Simulation summary

| Compound | Space group | Case | Method | Remark | Result |
|---|---|---|---|---|---|
| clean β-Si$_3$N$_4$(0001) slab | - | band of the antisymmetric deformation of CH3 bonded to two Si (the lower in wavenumber of 2 such; one mode per cell) at the reacting site after the step SiMe3(NMe2) → SiMe3* + NMe2*, slab model with a cell area of 1.5 nm² | rev-vdW-DF2 | such values missed their lab check in r2SCAN+rVV10; the product may have lower forms | harmonic wavenumber 1287 cm-1 |
| MgO | Fm-3m | B on Mg's site next to N on O's site, charge 0, Cs symmetry, local vibrational mode: the highest of 4, shared by the defect's B and N | RPBE at r²SCAN's lattice | its lab check passed, but had no case like this | harmonic wavenumber 1211 cm-1 |
| α-cristobalite SiO$_2$(101) with a single-silanol density of 4.9 nm⁻² | - | band of the Si-O stretch of OH bonded to Ru and Si (one mode per cell) at the reacting site after the step O-H* + Ru(EtCp)(dmpd) → O-Ru(EtCp)* + Hdmpd (dmpd = 2,4-dimethylpentadienyl), slab model with a cell area of 1.6 nm² | r²SCAN+rVV10 | such values missed their lab check in r2SCAN+rVV10; the product may have lower forms | harmonic wavenumber 855 cm-1; harmonic wavenumber with D in place of H 854 cm-1 |
| θ_O = 0.5 ML on Mo(110), threefold hollow sites, (2×1) | - | band of the symmetric Mo-S stretch of SH bonded to three Mo (one mode per cell) at the reacting site after the step H2S → SH* + H* (H2S dissociates at a bond to H), slab model with a cell area of 1.1 nm² | rev-vdW-DF2 | such values missed their lab check in r2SCAN+rVV10; the product may have lower forms | harmonic wavenumber 300 cm-1 |
| otherwise clean Si0.25Ge0.75(001)-2×1 | - | band of the bend of SiH bonded to two Ge and Si (the lower in wavenumber of 2 such; one mode per cell) at the reacting site before the step H* + H* → H2(g) (at neighbouring atoms of two dimers in one row (Si-H and Si-H)), slab model with a cell area of 2.5 nm² | PBEsol | - | harmonic wavenumber 534 cm-1 |
| Ge | - | $\mathrm{N_{Ge}}$-$\mathrm{F_{i}}$ complex, at the measured lattice, charge 0, C1 but nearly Cs symmetry, local vibrational mode: the 3rd highest of 4 | HSE06 | the structure may be metastable in r2SCAN | harmonic wavenumber (64-site cell, one k-point) 574 cm-1 |
| amorphous InGaZnO$_4$ surface with 6.9 OH groups per nm² | - | band of the Si-O stretch of O bonded to Ga and Si (one mode per cell) at the reacting site before the step O-Si(SiCl3)Cl2* + H2O → O-Si(SiCl3)Cl(OH)* + HCl (earlier: Si2Cl6 binds at O-H and loses Cl as HCl; SiCl3 = trichlorosilyl), slab model with a cell area of 1.2 nm² | rev-vdW-DF2 | such values missed their lab check in r2SCAN+rVV10; one small patch, and a learned potential made the glass | harmonic wavenumber 1001 cm-1 |
| Si(100)-(2×1), with one H on each dimer atom | - | band of the scissor of BH2 bonded to B (one mode per cell) at the reacting site after the step Si-H* + B2H6 → Si-B2H5* + H2, 1.2 nm² cell | rev-vdW-DF2 | the product may have lower forms | harmonic wavenumber 1137 cm-1 |
| bare ruthenium (0001) substrate | - | band of the Ti-Cl stretch of Cl bonded to Ti (one mode per cell) at the reacting site before the step TiCl3* → TiCl2* + Cl* (earlier: TiCl4 dissociates at its bond to Cl), slab model with a cell area of 1.0 nm² | rev-vdW-DF2 | such values missed their lab check in r2SCAN+rVV10 | harmonic wavenumber 436 cm-1 |
| hydroxylated monoclinic HfO2(-111), with 2.3 terminal OH and 2.3 bridging OH per nm² | - | gain peak (mostly the Si-H stretch of SiH bonded to Hf and two O) in the infrared difference spectrum (after less before, reacting groups only, field normal to the surface, 20 cm-1 line width) of the step O-H* + SiH3(NSi2H6) → O-SiH3* + disilazane, 1.3 nm² cell | r²SCAN+rVV10 | such values missed their lab check in r2SCAN+rVV10; the product may have lower forms | harmonic wavenumber 2196 cm-1 |
| bare Ir(111) | - | gain peak (mostly the symmetric C-H stretch of CH3 bonded to Pt) in the infrared difference spectrum (after less before, reacting groups only, field normal to the surface, 20 cm-1 line width) of the step Pt(MeCp)Me3 → Pt(MeCp)Me2* + Me*, 1.0 nm² cell | r²SCAN+rVV10 | such values missed their lab check in r2SCAN+rVV10; other bonds also changed, which the equation doesn't show; the product may have lower forms | harmonic wavenumber 2994 cm-1 |
| GaN | - | $\mathrm{As_{N}}$-$\mathrm{Be_{Ga}}$ complex, charge +1, Cs symmetry, local vibrational mode: the highest of 7 | PBEsol at r²SCAN's lattice | the structure may be metastable in r2SCAN; the structure changed as it relaxed; may lie within the host's longitudinal optical band | harmonic wavenumber 765 cm-1 |